DFT results

Q: What does DFT-r2SCAN give for intermetallic MgVPd6 [P4/mmm]?
A: The stiffness coefficient c11 is 207 GPa, the stiffness coefficient c12 is 142 GPa, the stiffness coefficient c13 is 137 GPa, the stiffness coefficient c33 is 202 GPa, the stiffness coefficient c44 is 93.7 GPa and the stiffness coefficient c66 is 98.5 GPa.

Task: estimate the DFT-r2SCAN result for intermetallic Ca2AgAu3Al4 [P-4m2].
Answer: stiffness coefficient c11 125 GPa, stiffness coefficient c12 50.7 GPa, stiffness coefficient c13 74.8 GPa, stiffness coefficient c33 128 GPa, stiffness coefficient c44 32.1 GPa and stiffness coefficient c66 26.5 GPa

Task: estimate the DFT-r2SCAN result for Sr2Ir2Si (strontium iridium silicide) [C2/c].
Answer: stiffness coefficient c11 143 GPa, stiffness coefficient c12 77.4 GPa, stiffness coefficient c13 80.9 GPa, stiffness coefficient c22 112 GPa, stiffness coefficient c23 61.1 GPa and stiffness coefficient c33 149 GPa

Q: What does DFT-r2SCAN give for BaLa2WO7 (barium lanthanum tungsten oxide) [P21/c]?
A: The stiffness coefficient c11 is 138 GPa, the stiffness coefficient c12 is 73.0 GPa, the stiffness coefficient c13 is 78.3 GPa, the stiffness coefficient c22 is 174 GPa, the stiffness coefficient c23 is 69.2 GPa and the stiffness coefficient c33 is 202 GPa.

Q: What does DFT-r2SCAN give for intermetallic FeNiPt4 [Cmmm]?
A: The stiffness coefficient c11 is 344 GPa, the stiffness coefficient c12 is 194 GPa, the stiffness coefficient c13 is 205 GPa, the stiffness coefficient c22 is 322 GPa, the stiffness coefficient c23 is 191 GPa and the stiffness coefficient c33 is 341 GPa.

Task: estimate the DFT-r2SCAN result for ordered PdGa0.75Al0.25 [R3].
Answer: stiffness coefficient c11 235 GPa, stiffness coefficient c12 113 GPa, stiffness coefficient c13 117 GPa, stiffness coefficient c33 225 GPa, stiffness coefficient c44 62.6 GPa and stiffness coefficient c14 3.0 GPa

Task: estimate the DFT-r2SCAN result for BaCaTiO4 [P21/m] (remark: elastically unstable).
Answer: stiffness coefficient c11 129 GPa, stiffness coefficient c12 24.5 GPa, stiffness coefficient c13 55.0 GPa, stiffness coefficient c22 78.3 GPa, stiffness coefficient c23 33.1 GPa and stiffness coefficient c33 150 GPa

Task: estimate the DFT-r2SCAN result for Ba2PtO3 (barium platinum oxide) [Immm].
Answer: stiffness coefficient c44 42.2 GPa, stiffness coefficient c55 35.5 GPa and stiffness coefficient c66 40.6 GPa

Q: What does DFT-r2SCAN give for intermetallic ScTa3Mn8 [Cm]?
A: The stiffness coefficient c46 is 1.1 GPa.

Task: estimate the DFT-r2SCAN result for intermetallic Ti2Pd3Pt [Cmmm].
Answer: stiffness coefficient c11 272 GPa, stiffness coefficient c12 160 GPa, stiffness coefficient c13 161 GPa, stiffness coefficient c22 273 GPa, stiffness coefficient c23 140 GPa and stiffness coefficient c33 281 GPa

Task: estimate the r2SCAN+U result for scheelite-type terbium chromate(V).
Answer: stiffness coefficient c16 30.1 GPa

Task: estimate the r2SCAN+rVV10 result for Cs2Hg3I8 (cesium mercury iodide) [Cm].
Answer: stiffness coefficient c44 3.5 GPa, stiffness coefficient c55 4.4 GPa, stiffness coefficient c66 6.1 GPa, stiffness coefficient c15 0.8 GPa, stiffness coefficient c25 -2.6 GPa and stiffness coefficient c35 0.3 GPa

Q: What does DFT-r2SCAN give for K4W2O6S2·3H2O [C2/c]?
A: The stiffness coefficient c44 is 11.8 GPa, the stiffness coefficient c55 is 8.3 GPa, the stiffness coefficient c66 is 6.9 GPa, the stiffness coefficient c15 is 3.4 GPa, the stiffness coefficient c25 is -0.1 GPa and the stiffness coefficient c35 is -0.5 GPa.

Task: estimate the DFT-r2SCAN result for intermetallic MgIn5Ga2 [I4/mmm] (remark: elastically unstable).
Answer: stiffness coefficient c11 26.4 GPa, stiffness coefficient c12 61.4 GPa, stiffness coefficient c13 38.8 GPa, stiffness coefficient c33 62.8 GPa, stiffness coefficient c44 0.3 GPa and stiffness coefficient c66 17.8 GPa

Q: What does r2SCAN+U give for cryolite-type sodium hexafluoromanganate(III)?
A: The stiffness coefficient c11 is 75.3 GPa, the stiffness coefficient c12 is 42.1 GPa, the stiffness coefficient c13 is 31.2 GPa, the stiffness coefficient c22 is 95.3 GPa, the stiffness coefficient c23 is 35.3 GPa and the stiffness coefficient c33 is 86.2 GPa.

Q: What does DFT-r2SCAN give for intermetallic Rh2CuAl [Fm-3m]?
A: The stiffness coefficient c11 is 289 GPa, the stiffness coefficient c12 is 177 GPa and the stiffness coefficient c44 is 128 GPa.